With ωB97M-V/SMD//B3LYP-D4 with no outer waters and a literature proton hydration energy, we obtain for the deprotonation of aqueous [CeF(H2O)7]³⁺ to give [CeF(OH)(H2O)6]²⁺ and H⁺ (remark: this method missed its lab check; the method's mean absolute error on like measurements is 4.1 log units) a pK_a at 25 °C of -7.0 and a ΔG°_rxn(25 °C) of -40.2 kJ/mol.
Calculations on the ionization equilibrium [NbOCl2(OH)2(H2O)]⁻ ⇌ H⁺ + [NbOCl2(OH)3]²⁻ in water with ωB97M-V/SMD//B3LYP-D4 with 12 explicit outer waters (remark: this method missed its lab check; the method's mean absolute error on like measurements is 1.6 log units) yield a pK_a at 25 °C of 3.1 and a ΔG°_rxn(25 °C) of 17.8 kJ/mol.
Calculations on the acid–base equilibrium [VCl(H2O)5]²⁺ ⇌ H⁺ + [VCl(OH)(H2O)4]⁺ in aqueous medium with r2SCAN-D4/SMD//B3LYP-D4 with no outer waters and a literature proton hydration energy (remark: the same calculation in ωB97M-V/SMD missed its lab check; the method's mean absolute error on like measurements is 4.0 log units) yield a pK_a at 25 °C of -4.2.
With ωB97M-V/C-PCM//B3LYP-D4 with no outer waters and a literature proton hydration energy, we obtain for the loss of H⁺ and H2O from [Sn(C3H4N2)(H2O)3]²⁺ to give [Sn(C3H4N2)(OH)(H2O)]⁺ in aqueous solution (ligand, in any protonation state: imidazole) (remark: the same calculation in ωB97M-V/SMD missed its lab check) a pK_a at 25 °C of -4.4.
With r2SCAN-D4/SMD//B3LYP-D4 with no outer waters and a literature proton hydration energy, we obtain for the acid dissociation [Bi(OH)2(H2O)4]⁺ ⇌ [Bi(OH)3] + 3 H2O + H⁺ in water (remark: the same calculation in ωB97M-V/SMD missed its lab check; the method's mean absolute error on like measurements is 4.0 log units) a pK_a at 25 °C of -0.1.
Calculations on the ionization equilibrium [AsO2(HO2)(OH)]⁻ ⇌ H⁺ + [AsO3(HO2)]²⁻ in water (ligand, in any protonation state: peroxide) with r2SCAN-D4/SMD//B3LYP-D4 with no outer waters and a literature proton hydration energy (remark: the same calculation in ωB97M-V/SMD missed its lab check; the method's mean absolute error on like measurements is 4.0 log units) yield a pK_a at 25 °C of 12.5.
Calculations on [Cu(OH)3(H2O)] = [Cu(OH)4]⁻ + H⁺ in aqueous solution with ωB97M-V/SMD//B3LYP-D4 with 12 explicit outer waters (remark: this method missed its lab check; the method's mean absolute error on like measurements is 1.6 log units) yield a pK_a at 25 °C of 4.6 and a ΔG°_rxn(25 °C) of 26.2 kJ/mol.
Calculations on the reaction [GeF3(OH)2]⁻ + H2O ⇌ [GeF3(OH)3]²⁻ + H⁺ in aqueous solution with ωB97M-V/C-PCM//B3LYP-D4 with no outer waters and a literature proton hydration energy (remark: the same calculation in ωB97M-V/SMD missed its lab check) yield a pK_a at 25 °C of 15.2.
With ωB97M-V/SMD//B3LYP-D4 with 12 explicit outer waters, we obtain for the aqueous equilibrium [Si(C2H3O2)2(OH)2(H2O)] ⇌ [Si(C2H3O2)2(OH)3]⁻ + H⁺ (ligand, in any protonation state: acetate) (remark: this method missed its lab check; the method's mean absolute error on like measurements is 1.6 log units) a pK_a at 25 °C of -2.8 and a ΔG°_rxn(25 °C) of -16.1 kJ/mol.
With ωB97M-V/SMD//B3LYP-D4 with 12 explicit outer waters, we obtain for [Fe(C2H6O7P2)(OH)(H2O)3] = [Fe(C2H5O7P2)(OH)(H2O)3]⁻ + H⁺ in aqueous solution (ligand, in any protonation state: 1-hydroxyethane-1,1-diphosphonate) (remark: this method missed its lab check; the method's mean absolute error on like measurements is 1.6 log units) a pK_a at 25 °C of 2.3 and a ΔG°_rxn(25 °C) of 13.1 kJ/mol.
Calculations on the aqueous equilibrium [BaF(H2O)7]⁺ + H2O ⇌ [BaF(OH)(H2O)7] + H⁺ with ωB97M-V/SMD//B3LYP-D4 with no outer waters and a literature proton hydration energy (remark: this method missed its lab check; the method's mean absolute error on like measurements is 4.1 log units) yield a pK_a at 25 °C of 18.7 and a ΔG°_rxn(25 °C) of 107.0 kJ/mol.
With r2SCAN-D4/SMD//B3LYP-D4 with no outer waters and a literature proton hydration energy, we obtain for [Ni(OH)2(H2O)4]⁺(aq) = [Ni(OH)3(H2O)3](aq) + H⁺(aq) (remark: the same calculation in ωB97M-V/SMD missed its lab check; the method's mean absolute error on like measurements is 4.0 log units) a pK_a at 25 °C of 4.9.
Calculations on [V(OH)2(H2O)4]⁺(aq) = [V(OH)3(H2O)3](aq) + H⁺(aq) with LC-ωPBE-D3(BJ)/SMD//B3LYP-D4 with no outer waters and a literature proton hydration energy (remark: the same calculation in ωB97M-V/SMD missed its lab check; the method's mean absolute error on like measurements is 4.1 log units) yield a pK_a at 25 °C of 9.6.
With LC-ωPBE-D3(BJ)/SMD//B3LYP-D4 with no outer waters and a literature proton hydration energy, we obtain for the aqueous-phase reaction HNO2 = NO2⁻ + H⁺ (ligand, in any protonation state: nitrite) (remark: the same calculation in ωB97M-V/SMD missed its lab check; the method's mean absolute error on like measurements is 3.8 log units) a pK_a at 25 °C of 3.5.
Calculations on the aqueous equilibrium HS2O3⁻ ⇌ S2O3²⁻ + H⁺ (ligand, in any protonation state: thiosulfate) with DLPNO-CCSD(T)/CBS//B3LYP-D4 plus ωB97M-V/SMD solvation with no outer waters and a literature proton hydration energy (remark: the same calculation in ωB97M-V/SMD missed its lab check; the method's mean absolute error on like measurements is 3.2 log units) yield a pK_a at 25 °C of 9.7.
With r2SCAN-D4/SMD//B3LYP-D4 with 12 explicit outer waters, we obtain for [Ti(C2H4NO2)(OH)3(H2O)] = [TiO(C2H4NO2)(OH)2(H2O)]⁻ + H⁺ in aqueous solution (ligand, in any protonation state: glycinate) (remark: the same calculation in ωB97M-V/SMD missed its lab check; the method's mean absolute error on like measurements is 2.6 log units) a pK_a at 25 °C of 6.6.
With DLPNO-CCSD(T)/CBS//B3LYP-D4 plus ωB97M-V/SMD solvation with no outer waters and a literature proton hydration energy, we obtain for the dissociation of [Pb(H2PO4)(H2O)4]⁺ into [Pb(HPO4)(H2O)3], H2O and H⁺ in water (ligand, in any protonation state: phosphate) (remark: the same calculation in ωB97M-V/SMD missed its lab check; the method's mean absolute error on like measurements is 4.4 log units) a pK_a at 25 °C of 3.1.
With ωB97M-V/SMD//B3LYP-D4 with 12 explicit outer waters, we obtain for [Ta(C3H2O4)(OH)3(H2O)] = [TaO(C3H2O4)(OH)2(H2O)]⁻ + H⁺ in aqueous solution (ligand, in any protonation state: malonate) (remark: this method missed its lab check; the method's mean absolute error on like measurements is 1.6 log units) a pK_a at 25 °C of 2.1 and a ΔG°_rxn(25 °C) of 12.1 kJ/mol.
With ωB97M-V/SMD//B3LYP-D4 with no outer waters and a literature proton hydration energy, we obtain for [Zn(H3SiO4)(H2O)5]⁺(aq) = [Zn(H3SiO4)(OH)(H2O)4](aq) + H⁺(aq) (ligand, in any protonation state: silicate) (remark: this method missed its lab check; the method's mean absolute error on like measurements is 4.1 log units) a pK_a at 25 °C of 8.3 and a ΔG°_rxn(25 °C) of 47.5 kJ/mol.
Calculations on the aqueous-phase reaction C3H4O4 = C3H3O4⁻ + H⁺ (ligand, in any protonation state: malonate) with ωB97M-V/SMD//B3LYP-D4 with 12 explicit outer waters plus a DLPNO-CCSD(T) correction found without them (remark: the method's mean absolute error on like measurements is 1.0 log units; a structure keeps a stray imaginary mode) yield a pK_a at 25 °C of 2.9.
Calculations on the dissociation of [Zn(HO2)(H2O)5]⁺ into [Zn(HO2)(OH)(H2O)3], H2O and H⁺ in water (ligand, in any protonation state: peroxide) with r2SCAN-D4/SMD//B3LYP-D4 with no outer waters and a literature proton hydration energy (remark: the same calculation in ωB97M-V/SMD missed its lab check; the method's mean absolute error on like measurements is 4.0 log units) yield a pK_a at 25 °C of 9.0.
Calculations on the aqueous equilibrium [In(NH3)2(H2O)4]³⁺ ⇌ [In(NH3)2(OH)(H2O)3]²⁺ + H⁺ with r2SCAN-D4/SMD//B3LYP-D4 with no outer waters and a literature proton hydration energy (remark: the same calculation in ωB97M-V/SMD missed its lab check; the method's mean absolute error on like measurements is 4.0 log units) yield a pK_a at 25 °C of 1.1.
With PBE0-D3(BJ)/SMD//B3LYP-D4 with no outer waters and a literature proton hydration energy, we obtain for [Cu(C6H6O7)(H2O)3] = [Cu(C6H5O7)(H2O)3]⁻ + H⁺ in aqueous solution (ligand, in any protonation state: citrate) (remark: the same calculation in ωB97M-V/SMD missed its lab check; the method's mean absolute error on like measurements is 4.1 log units) a pK_a at 25 °C of 5.7.
Calculations on the ionization equilibrium [Mn(OH)3(H2O)]⁻ ⇌ H⁺ + [Mn(OH)4]²⁻ in water with PBE0-D3(BJ)/SMD//B3LYP-D4 with no outer waters and a literature proton hydration energy (remark: the same calculation in ωB97M-V/SMD missed its lab check; the method's mean absolute error on like measurements is 4.1 log units) yield a pK_a at 25 °C of 18.2.